Calculated properties

According to r²SCAN, orthorhombic TiPdB (#63) has an imaginary part of the interband dielectric function at 3 eV of 18 and an imaginary part of the interband dielectric function at 5 eV of 10. At the HSE level, La2CoFeO6 (Fm-3m) shows a calculated bandgap energy of 3.82 eV. According to r²SCAN, orthorhombic Y2PdGe3 (#69) has a σ_abs/V for a small spherical nanoparticle in water at λ = 400–700 nm of 13 μm²/μm³ and a σ_abs/V for a small spherical nanoparticle in water at λ = 700–1350 nm of 4.9 μm²/μm³. According to r²SCAN, monoclinic CoNi4Ir2 (#12) has a mean Bader charge on cobalt atoms of 0.46 e, a mean Bader charge on nickel atoms of 0.13 e and a mean Bader charge on iridium atoms of -0.49 e. At the r²SCAN level, orthorhombic Sc2InN (#63) shows a plasma energy of 3.53 eV, a √⟨v_F²⟩ of 4.93 ×10⁵ m/s, a resistivity–mean free path product (ρλ) of 20.8 ×10⁻¹⁶ Ω m², a minimum plasma frequency of 2.48 eV, a largest intraband plasma frequency of 4.94 eV and a ρ × λ (best axis) of 11.8 ×10⁻¹⁶ Ω m². At the r2SCAN+rVV10 level, monoclinic Cs2RbNpCl6 (#14) shows a μ_Np of 3.68 Bohr magnetons. At the r2SCAN+rVV10 level, UP2S7 (Fddd) shows an electron effective mass mn* (density of states) of 9.6 m0, a CB effective density of states at 300 K of 7.5e+20 cm^-3, a gap to the next-higher conduction band in the same spin channel of 0.00 eV, an energy of the opposite-spin conduction band minimum above the CBM of 0.88 eV, a mh* of 3.8 m0 and a DOS effective mass m*_DOS (holes) of 1.8 m0. At the r2SCAN shifted to the HSE06 gap level, Ra2CmRuO6 (Fm-3m) shows a long-wavelength limit of the optical refractive index n∞ of 2.51, an electronic dielectric constant of 6.30, an optical constant n at 589 nm of 2.65, an E_onset (direct absorption, α = 1/μm) of 1.79 eV, a calculated absorption threshold measured from the band-gap energy of 0.19 eV and an E_onset (direct absorption, α = 10/μm) of 1.87 eV. According to r²SCAN, orthorhombic SrCaRu2O6 (#26) has a μ_Ru of 1.12 Bohr magnetons. At the r²SCAN level, MnIn2IO8 (Cmmm) shows a calculated bandgap energy of 0.90 eV. At the r²SCAN level, tetragonal LaIr3Ga4 (#123) shows a width of the photon-energy range with hyperbolic dispersion of 0.00 eV and a mean interband ε″ (800–2500 nm) of 33. At the r²SCAN level, orthorhombic CaRuCu (#74) shows a per-atom electron population of the occupied Ru(4d) states of 7.7, an occupied Ru 4d band center relative to the Fermi level of -2.15 eV, a per-atom electron population of the occupied Cu(3d) states of 9.8 and an occupied Cu 3d band center relative to the Fermi level of -2.98 eV. At the HSE level, triclinic RbPdI2Br6 (#1) shows a calculated direct band gap of 1.27 eV. At the r2SCAN+rVV10 level, orthorhombic EuInI3 (#63) shows a Nv at 300 K of 2.6e+21 cm^-3, a separation of the two highest valence bands in the VBM spin channel of 0.00 eV and a separation of the valence-band edges of the two spin channels of 1.94 eV. At the r²SCAN level, hexagonal CaNi2Ga3 (#191) shows a mean Bader atomic volume of calcium of 13.4 Å^3, a mean Bader atomic volume of nickel of 14.9 Å^3 and a mean Bader atomic volume of gallium of 17.1 Å^3. According to r²SCAN, tetragonal TaNb6 (#139) has a per-atom electron population of the occupied Ta(5d) states of 3.9, an occupied Ta 5d band center relative to the Fermi level of -1.67 eV, a per-atom electron population of the occupied Nb(4d) states of 4.2 and an occupied Nb 4d band center relative to the Fermi level of -1.65 eV. According to r2SCAN+rVV10, FrZnSbTe3 (Cmcm) has a σ_abs/V for a small spherical nanoparticle in water at λ = 400–700 nm of 12 μm²/μm³ and a σ_abs/V for a small spherical nanoparticle in water at λ = 700–1350 nm of 2.4 μm²/μm³. At the r²SCAN level, hexagonal WMoMn2P4 (#187) shows a distance between the nearest manganese and phosphorus atoms of 2.37 angstrom, a distance between the nearest molybdenum and phosphorus atoms of 2.46 angstrom and a distance between the nearest tungsten and phosphorus atoms of 2.46 angstrom. According to r²SCAN, cubic Rb4NaPu3O12 (#229) has a magnetisation μ0M of 0.11 T. At the r²SCAN level, rhombohedral FeRh2Pd (#166) shows an imaginary part of the interband dielectric function at 0.5 eV of 147, an imaginary part of the interband dielectric function at 0.75 eV of 83, an imaginary part of the interband dielectric function at 1 eV of 50, an imaginary part of the interband dielectric function at 1.25 eV of 42, an imaginary part of the interband dielectric function at 1.5 eV of 40 and an imaginary part of the interband dielectric function at 2 eV of 25. According to r²SCAN, monoclinic Na2Pd(NO3)4 (#14) has a formation energy per atom of -0.68 eV per atom. According to r2SCAN+rVV10, tetragonal Rb2MnSiTe4 (#121) has a mean Bader charge on rubidium atoms of 0.78 e, a mean Bader charge on manganese atoms of 0.97 e, a mean Bader charge on silicon atoms of 0.86 e and a mean Bader charge on tellurium atoms of -0.84 e. According to r²SCAN, Sc2CuSn6 (Cmmm) has a perceptual lightness L* of 85, a CIELAB a* of 0.00, a b* of 1 and a chroma C* of 1. According to r²SCAN, PtZnGa (P4/nmm) has a ρ × λ (worst axis) of 10.7 ×10⁻¹⁶ Ω m².